Simulation summary

Within r²SCAN+rVV10, Co(SH)S (P21/m) is found to have a nearest-neighbour H–S distance of 1.39 Å and a nearest-neighbour Co–S distance of 2.22 Å.

tetragonal CaRuP (P4/nmm, #129) was studied in r2SCAN, where its nearest-neighbour Ru–P distance equals 2.37 Å and its nearest-neighbour Ca–Ru distance equals 3.02 Å.